| Crystal | Symmetry | Case | Theory | Remark | Result |
|---|---|---|---|---|---|
| Cs12FeIr3F28 | Immm | - | r2SCAN | - | bulk modulus 22 GPa |
| La2W2O9 | P-1 | interstitial Cu | r²SCAN, against HSE06's band edges | - | donor level below the CBM 0.26 eV; acceptor charge transition level referenced to the VBM 4.23 eV; energy separation between the deepest defect level and the nearest band edge 1.76 eV |
| Dy3Sc2Se7 | C2/m | - | r²SCAN, for its lowest face | - | surface energy 0.51 J m-2; electron work function 4.30 eV |
| HgCdOSe | Pca21 | - | r2SCAN | - | density 7.89 g/cm3; decomposition energy ΔEd (compound minus competing phases) 127 meV atom⁻¹; atomization energy per atom 2.36 eV/atom |
| PaTc2Ga | Fm-3m | - | r2SCAN | - | density 12.14 g/cm3; decomposition energy ΔEd (compound minus competing phases) 102 meV atom⁻¹; atomization energy per atom 5.71 eV/atom; density of states at the Fermi energy 1.20 per eV per atom |
| CeZr3O8 | I-42m | - | r2SCAN | - | total magnetic moment per atom 0.0 μ_B/atom |
| Lu12Ta3WO28 | P1 | - | HSE06 | - | calculated band-gap energy 2.0 eV |
| BaTeO4 | P21/c | - | r2SCAN | - | density 5.37 g/cm3; decomposition energy ΔEd (compound minus competing phases) -45 meV atom⁻¹; atomization energy per atom 4.56 eV/atom |
| Ta2S | P4/nmm | no spin | r²SCAN+rVV10 | - | formation energy -0.7 eV/atom |
| X2-Sc2SiO5 | C2/c | interstitial Cu | r²SCAN, against HSE06's band edges | - | donor level below the CBM 1.27 eV; energy separation between the deepest defect level and the nearest band edge 1.97 eV; acceptor charge transition level referenced to the VBM 5.16 eV |
| β-Zn3(PO4)2 | - | - | HSE06 | - | calculated band-gap energy 5.5 eV |
| TlAuCl4 | C2/c | - | r²SCAN+rVV10 | - | density 5.56 g/cm3; decomposition energy ΔEd (compound minus competing phases) -43 meV atom⁻¹; atomization energy per atom 2.70 eV/atom |
| Tl5I2Cl3 | C2/m | - | r²SCAN+rVV10 | - | shear modulus G 5 GPa; elastic modulus (E) 14 GPa |
| SrAg3Sb2 | C2/m | - | r2SCAN | - | formation energy -0.4 eV/atom |
| CdZn3Se4 | P-43m | (310) facet | r2SCAN | perhaps lowered by a distortion | surface energy γ 0.6 J m-2 |
| InSbS4 | P2/m | - | r²SCAN+rVV10 | - | average volume per atom 23 A^3/atom |
| TlAg2AlTe4 | I-4 | - | r²SCAN+rVV10 | - | bulk modulus 45 GPa |
| RhBe16Sn15As32 | P2 | - | r2SCAN | - | bulk modulus 69 GPa |
| Cs16Ag8LaSc7Br48 | Fm-3m | - | r²SCAN, without spin-orbit coupling, over all directions | - | electron band mass 14.61 m0 |
| Sc6In2O | P-3m1 | - | r²SCAN+rVV10 | - | largest atomic magnetic moment 0.28 μB; volume magnetization μ0M 0.24 T; absolute DOS spin polarization at EF 54 %; energetic preference for ferromagnetism over the lowest-lying alternative ordering 15 meV per magnetic atom |
| Fe2Co3Al | Cmmm | (010) facet | RPBE | - | hydrogen adsorption energy calculated with the RPBE functional -0.47 eV |
| Sc2GeO2 | I4/mmm | - | r2SCAN | - | bulk modulus 83 GPa |
| Sm11Y5O24 | P1 | - | r2SCAN | - | hole polaron level depth (ε_pol − E_VBM) 1.71 eV; self-trapping energy of the hole polaron 0.574 eV |
| MnPt5 | C2/m | - | r2SCAN | - | shear modulus G 76 GPa; elastic modulus (E) 206 GPa |
| AuCu3-type NdPt3 | - | (111) facet | RPA, on RPBE's structures | - | CO adsorption energy E_ads calculated within the random-phase approximation (RPA) -1.61 eV |
| BaCu2GeTe4 | Ama2 | - | the study of doping limits (r²SCAN+rVV10, against HSE06's band edges) | - | p-type pinning energy relative to the VBM 0.26 eV; n-type Fermi-level pinning position below the conduction band edge -0.19 eV |
| CuB2C8N8 | C2/m | - | r²SCAN+rVV10 | - | formation energy 0.3 eV/atom |
| ScPtCd | P-62m | (30-32) facet | r2SCAN | - | E_vac − EF 3.8 eV |
| Co3Sn4 | C2/m | (20-1) facet | r2SCAN | - | r2SCAN-calculated energy of nondissociative adsorption of H2O -0.51 eV |
| Sb4Se3S3 | Pmc21 | - | a fit to the RPA's screening (on r²SCAN's bands) | - | range-separation parameter of the model dielectric function 1.21 Å⁻¹ |
| CaSi2O5 | P-1 | interstitial Cl | r²SCAN, against HSE06's band edges | - | donor level below the CBM 4.43 eV; acceptor charge transition level referenced to the VBM 2.50 eV; energy separation between the deepest defect level and the nearest band edge 2.50 eV |
| La3CuGeSe7 | P63 | - | the study of doping limits (r²SCAN, against HSE06's band edges) | - | n-type Fermi-level pinning position below the conduction band edge 0.48 eV; p-type pinning energy relative to the VBM -0.06 eV; higher of the two doping limits, each measured into the gap from its band edge 0.48 eV |